free-standing (101) slab of polar orthorhombic (Pca21) Hf$_{0.5}$Zr$_{0.5}$O$_{2}$ with 8 cation layers, polar c axis, layer-by-layer Hf/Zr ordering, coverage of 3 H$_{2}$O on each face with 1 H⁺ relocated from the positive to the negative face, both per 37 Å²
functional: r2SCAN+rVV10
remark: not checked against measurements
cation layer 7–8 spacing (numbering from the +P face): 1.747 Å

free-standing (011) slab of polar orthorhombic (Pca21) ZrO$_{2}$ with 8 cation layers, polar along c, added Cl⁻/H⁺ ion pairs at 1 per 38 Å² cell, anion on the positive face and cation on the negative
functional: r2SCAN+rVV10
remark: not checked against measurements
cation layer 7–8 spacing (numbering from the +P face): 1.619 Å